DFT results

According to HSE06 on r2SCAN geometries, an O atom (bonded to 2 In and 1 Ga; 3.46 Å from the defect) at interstitial H (charge +1; as a hydroxyl; nearest metals Ga at 2.4 Å, In at 2.4 Å, Ga at 2.6 Å, Ga at 2.6 Å and In at 2.8 Å) in amorphous InGaO_x (In/Ga = 2/1) (remark: such values missed their lab check; a learned potential made the glass; includes a lasting rearrangement of the glass) has a ¹⁷O NMR quadrupolar coupling parameter C_Q of 5.52 MHz.
At the PBEsol + Boltzmann transport with a constant mean free path level, BaSi₂ (P6/mmm) (r2SCAN-relaxed structure) (remark: the same calculation in r2SCAN missed its lab check; the lattice has imaginary phonons at 295 K in one or more functionals; so anisotropic that a polycrystal's value can lie far from the mean) shows an apparent Hall density at T = 295 K based on the magnitude of the average RH of 10.8 ×10²² cm⁻³ and a Hall mobility per nm of mean free path at 295 K of 0.472 cm² V⁻¹ s⁻¹.
At the r2SCAN ΔSCF on r2SCAN+rVV10 geometries level, a W atom (bonded to 6 F, and to O of the surface) of intact adsorbed WF6 on bare monoclinic HfO2(-111) (coverage 0.76 per nm²) (remark: its lab check passed, but had no case like this; its calibration, in a metal, may not carry over; at best metastable, as a reacted form is lower; less sure, as electrons probably drifted into a level that the hole pulls down; functionals disagree widely; less sure for a transition metal in a compound) shows a BE(W 4f7/2) relative to E_vac of the surface prior to adsorption (single-line experimental calibration) of 42.56 eV.
According to ωB97M(2)//PBE0-D3(BJ), the gas-phase reaction Ti(C5Me5)(OMe)3 + HF → Ti(C5Me5)F(OMe)2 + MeOH (remark: not checked against measurements) has a reaction enthalpy at 298 K of -45.2 kJ/mol.
At the r²SCAN level, Ni-doped Σ5 (210)[001] symmetric tilt grain boundary of bcc Mo (solute on the roomiest Mo site, 0.89 nm² of boundary per solute atom) (remark: this method missed its lab check) shows a solute segregation energy, referenced to a substitutional site in bulk Mo (negative values favour segregation) of -0.21 eV.
At the rev-vdW-DF2 level, CH₃C(CH)N(ads) on Mo₃Si(110) with Si termination shows an intra-adsorbate C–N bond length of 1.39 Å.
According to GGA-PBEsol, P substituting for Al at the Σ7 (321)[-111] symmetric tilt grain boundary in CsCl-type NiAl (1.09 solute atoms per nm²) (remark: not checked against measurements) has a segregation energy at the most favorable site relative to the corresponding bulk NiAl site, negative if segregating of -0.93 eV.
According to r²SCAN, a Zn atom (neighbours O at 1.90, 1.98 and 1.99 Å; H at 1.80 Å; nearest metal Zn at 2.70 Å; 1.8 Å from the defect) at an O vacancy holding one H (charge 0; as H on metal; the missing O was bonded to 1 In, 1 Ga and 1 Zn; nearest metals Zn at 2.0 Å, Ga at 2.2 Å, In at 2.2 Å, Ga at 3.0 Å and Zn at 3.5 Å) in amorphous In-Ga-Zn-O (In:Ga:Zn = 2:1:1) (remark: a learned potential made the glass; the structure isn't a minimum in HSE06; it may ionize in a larger cell; this form is never the stable one in HSE06) has a site-projected s spin magnetisation (PAW sphere) of 0.007 electrons, a p-orbital spin population in the atom's PAW sphere of 0.014 electrons and a d contribution to the atomic spin moment inside the PAW sphere of 0.005 electrons.
According to ωB97M-V//ωB97X-D3(BJ), gaseous AlH2(hmds) (name: (bis(trimethylsilyl)amido)dihydridoaluminium) (remark: not checked against measurements) has a first adiabatic ionization energy of 8.16 eV, an electron affinity E(optimized neutral) − E(optimized anion) of 0.20 eV and a vertical photodetachment energy of the anion of 1.15 eV.
At the r2SCAN+rVV10 level, wurtzite AlN with 8.33% Sb on the cation sublattice (zero stress, one Al₄₄Sb₄N₄₈ special quasirandom structure (SQS)) shows a mass density ρ of 3.731 g/cm³, an effective polar phonon frequency for E ⊥ c of 580 cm^-1 and an effective frequency of polar phonons polarised along c of 522 cm^-1.
At the r2SCAN ΔSCF level, a Zn atom (neighbours O at 1.95, 1.96, 1.99 and 2.01 Å; nearest metal In at 2.89 Å; 2.93 Å from the defect) at interstitial H (charge +1; as a hydroxyl; nearest metals Ga at 2.4 Å, Zn at 2.5 Å, In at 2.9 Å, Zn at 2.9 Å and Zn at 3.0 Å) in amorphous InGaZnO4 of low density (5.24 g/cm³) (remark: not checked against measurements; a learned potential made the glass; includes a lasting rearrangement of the glass; without the cell's charged background, about 0.2 eV higher per unit of positive charge) shows a zinc 2p core-level binding energy minus its mean value in the film without defects of 0.29 eV.
According to PW6B95-D3(BJ)//ωB97X-D3(BJ), the reactant complex of the gas-phase protolysis NiCp2 + N2H4 → Ni(NH2NH)Cp + CpH (triplet) (remark: not checked against measurements) has a H − H(separated reactants) at 298 K of -11.6 kJ/mol.
At the transition-state theory with Eckart tunneling on PW6B95-D3(BJ)//ωB97X-D3(BJ) level, the gas-phase formation of Sc(SiH₃)Cl₂ and HCl from ScCl₃ and SiH₄ by silylation (remark: not checked against measurements; in ωB97M-V at 300 °C it's limited by the products' separation, so only an upper bound) shows a log10(k∞/cm³ molecule⁻¹ s⁻¹) at 100 °C of -38.8, a log10(k∞/cm³ molecule⁻¹ s⁻¹) at 200 °C of -32.3, a log10(k∞/cm³ molecule⁻¹ s⁻¹) at 300 °C of -28.0 and a log10(k∞/cm³ molecule⁻¹ s⁻¹) at 400 °C of -25.1.
According to r2SCAN+rVV10//rev-vdW-DF2, the reaction CHCHCHC* → CCHCHC* + H* on Si-terminated NbSi2(10-12) (remark: not checked against measurements) has an energy change of the surface reaction, each species adsorbed on its own of -0.05 eV.
At the r2SCAN+rVV10 with HSE06 band edges level, P on Sb's site in orthorhombic Sb2Se3 (Pnma) (on the 4c site with 6 Se neighbours at a mean 2.95 Å) shows a zero-phonon line for hole capture in charge state -2 of 0.82 eV, a Franck-Condon shift dFC for capture of a hole by a center of charge -2 of 0.69 eV, an avg. phonon energy (h⁺ capture at q = -2) of 7 meV, a lower limit of the Huang-Rhys parameter for hole capture at q = -2 of 104.4 and a classical hole capture barrier (q = -2) of 0.01 eV.
At the r2SCAN+rVV10 level, a free-standing Hf₀.₅Zr₀.₅O₂ slab (parent phase: polar orthorhombic Pca21, orientation: (110), cation layers: 5) (c-axis polarization, alternating hafnium and zirconium planes, uncovered surfaces) (remark: not checked against measurements) shows a cation interlayer distance d_1,2, counted from the higher-vacuum-level face of 1.892 Å, a cation interlayer distance d_2,3, counted from the higher-vacuum-level face of 1.588 Å, a cation interlayer distance d_3,4, counted from the higher-vacuum-level face of 2.181 Å and a cation interlayer distance d_4,5, counted from the higher-vacuum-level face of 1.323 Å.
According to HSE06 + transition-state theory with a kT/h prefactor, an O vacancy near the amorphous Al₂O₃/β-Ga₂O₃(2̄01) interface (1.1 Å into the β-Ga2O3 from interface 1, total charge +2, reaction: H in the O vacancy + H on a nearby anion → the vacancy + H2) (remark: one path at one site in one model; the reactants have a lower arrangement; not checked against measurements) has a log10 of the ZPE-corrected forward rate constant in s⁻¹ at 125 °C of 8.2 and a log10 of the ZPE-corrected forward rate constant in s⁻¹ at 400 °C of 10.3.
At the r2SCAN+rVV10 level, P42/nmc-phase HfO₂ with 6.25% Al and 6.25% Sc cation substitution, compensated by vacancies on 3.12% of the O sites (zero stress, one Hf₂₈Al₂Sc₂O₆₂ special quasirandom structure (SQS)) (remark: not checked against measurements; the tetragonal cell is distorted, and is tetragonal only on average) shows a K_VRH of 190 GPa and a modulus of rigidity (Hill average) of 78 GPa.
According to RPBE//r2SCAN+rVV10, the reaction SiHCl3(g) → SiHCl2* + Cl* (dissociative adsorption) at the two atoms of the upper terrace's last dimer (bare Si and bare Si) on otherwise H-covered Si(001)-2×1 with rebonded SB steps (4.73 nm² cell) (remark: r2SCAN+rVV10 missed its lab check on barriers; a bare dimer is flat rather than buckled in some state) has a forward reaction barrier from the adsorbed state of 0.17 eV, a transition-state energy relative to the separated reactants of 0.43 eV, an activation energy of the reverse reaction of 2.11 eV and an overall energy barrier (largest rise from any state to a later one) of 0.43 eV.
According to r2SCAN+rVV10, SF6 adsorbed on bare Ti(0001) (coverage 0.84 per nm², intact) (remark: this method missed its lab check; the slab's magnetism is unchecked; the slab's magnetism is probably much exaggerated; at best metastable, as a reacted form is lower in r2SCAN+rVV10) has an energy of adsorption, negative when adsorption is favorable of -0.21 eV.
According to HSE06 on r2SCAN+rVV10 geometries, Sc substituting for Hf at the 180° domain wall on (010) in ferroelectric orthorhombic (Pca2_1) HfO₂ (DW type: tetragonal pattern conserved with no polar-layer offset, charge: -1, defect position in nonpolar parent cell: (0, 0, 0), DW area per defect: 53 Å², DW motion: O stays in its cation tetrahedron) (remark: not checked against measurements) has an energy barrier for moving the defect-free domain wall over the same wall area of 0.254 eV.
According to HSE06 on r2SCAN+rVV10 geometries, Pca2_1 HfO₂:(Al,Gd) with 3.12% Al and 3.12% Gd on the cation sublattice and 1.56% charge-compensating V_O on the O sublattice (zero stress, single Hf₃₀AlGdO₆₃ SQS, lowest-energy unconstrained switching path found, 32 f.u. reversed) (remark: 4f levels left out) has a theoretical bandgap energy (at the transition state) of 5.9 eV.
At the r²SCAN level, wurtzite-type AlN with calcium substituted on 8.33% and zirconium on 8.33% of the cation sites ((0001) epitaxial film, +3% biaxial strain, alloy modeled by one Al₄₀Ca₄Zr₄N₄₈ SQS) (remark: not checked against measurements) shows a c-axis longitudinal speed of sound under open-circuit conditions of 9.03 km/s.
At the ωB97X-D3(BJ) level, gaseous MoF4(NH2)⁻ (triplet, anion of: amidotetrafluoromolybdenum) shows a vibrational zero-point energy of 0.914 eV, a lowest normal-mode frequency (harmonic) of 138 cm^-1 and a highest harmonic frequency of 3688 cm^-1.